Calculated properties

According to HSE06, Li2NiW2O8 (P-1) has an electronic permittivity of 4.18, a refractive index of 2.05, a birefringence of 0.100, a reflectance below the gap of 0.118 and an electronic polarisability of 16.5 Å³ per formula unit. According to HSE06, BaPb2BrF5 (P4/nmm) has an electronic permittivity of 3.40, a refractive index of 1.84, a birefringence of 0.082, a reflectance below the gap of 0.088 and an electronic polarisability of 18.3 Å³ per formula unit. According to HSE06 with spin–orbit coupling, electrons in sodium lanthanum sulfate (P-1) (remark: The electrons are so heavy that they may hop rather than move in bands, which the calculation assumes) has a Seebeck coefficient at 900 K (doping 1e+18 per cm³) of -859 μV/K, a Seebeck coefficient at 900 K (doping 1e+19 per cm³) of -661 μV/K, a Seebeck coefficient at 900 K (doping 1e+20 per cm³) of -462 μV/K and a Seebeck coefficient at 900 K (doping 1e+21 per cm³) of -264 μV/K. At the r2SCAN+U+rVV10 level, nickel dioxide (P63mc) (300 K) shows a lattice thermal conductivity of 270 W/(m K), an isotopically pure lattice thermal conductivity of 330 W/(m K), a lattice thermal conductivity in 100 nm grains of 95 W/(m K), a lattice thermal diffusivity of 98 mm²/s, an isochoric heat capacity of 2.78 MJ/(m³ K) and a heat capacity weighted anharmonic linewidth percent of frequency of 0.17. According to r2SCAN+rVV10, K2CuNbSe4 (Fddd) has a rms displacement at 298 K (K, a) of 0.170 Å, a rms displacement at 298 K (K, b) of 0.172 Å, a rms displacement at 298 K (K, c) of 0.174 Å, a rms displacement at 298 K (Cu, a) of 0.108 Å, a rms displacement at 298 K (Cu, b) of 0.160 Å and a rms displacement at 298 K (Cu, c) of 0.170 Å. At the r²SCAN level, LaAgOSe (P4/nmm) shows a static permittivity of 22. According to r2SCAN+rVV10, AgGa2AsSe2 (I-4m2) has a rms displacement at 298 K (Ag, c) of 0.150 Å, a rms displacement at 298 K (Ag, perpendicular to c) of 0.208 Å, a rms displacement at 298 K (Ga, c) of 0.109 Å, a rms displacement at 298 K (Ga, perpendicular to c) of 0.103 Å, a rms displacement at 298 K (As, c) of 0.100 Å and a rms displacement at 298 K (As, perpendicular to c) of 0.093 Å. At the r2SCAN+rVV10 level, CsK2Sb (Fm-3m) shows an isochoric specific heat at 298 K of 0.295 J/(g K). According to r²SCAN, tantalum dioxide (Pbca) (300 K) has a lattice thermal conductivity (a) of 10 W/(m K), a lattice thermal conductivity (b) of 10 W/(m K) and a lattice thermal conductivity (c) of 11 W/(m K). According to r²SCAN, Na5Nd4Si4O16F (I-4) (300 K) has a frequency below which heat is carried in 100 nm grains (50%) of 52 cm-1 and a frequency below which heat is carried in 100 nm grains (90%) of 322 cm-1. At the HSE06 with spin–orbit coupling level, holes in TaNiTe5 (Cmcm) shows a Seebeck coefficient at 300 K (doping 1e+18 per cm³) of -1 μV/K, a Seebeck coefficient at 300 K (doping 1e+19 per cm³) of -1 μV/K, a Seebeck coefficient at 300 K (doping 1e+20 per cm³) of -1 μV/K and a Seebeck coefficient at 300 K (doping 1e+21 per cm³) of -2 μV/K. At the r2SCAN with spin–orbit coupling level, electrons in Y2GeO4(CO3) (P-1) shows a highest power factor over relaxation time (with a coefficient of at least 100 microvolt per K, 300 K) of 3.3 ×10¹⁰ W/(m K² s). According to HSE06 with spin–orbit coupling, holes in CaSb2O4 (C2/m) has a Seebeck coefficient at 300 K (doping 1e+18 per cm³) of 566 μV/K, a Seebeck coefficient at 300 K (doping 1e+19 per cm³) of 368 μV/K, a Seebeck coefficient at 300 K (doping 1e+20 per cm³) of 175 μV/K and a Seebeck coefficient at 300 K (doping 1e+21 per cm³) of 46 μV/K. At the r²SCAN level, Sr2YAlS5 (Cmc21) (at 300 K) shows a frequency below which heat is carried (50%) of 50 cm-1 and a frequency below which heat is carried (90%) of 160 cm-1. At the r²SCAN level, Ca2AuN (Cmcm) shows a mean phonon frequency (Ca) of 203 cm-1, a mean phonon frequency (Au) of 56 cm-1 and a mean phonon frequency (N) of 358 cm-1. At the r²SCAN level, CdBeO2 (Pna21) (at 300 K) shows a cubic forces at classical thermal displacements percent of harmonic of 16, a four phonon percent of heat carrying phonons scattering of 7 and a tunnelling percent of conductivity of 6.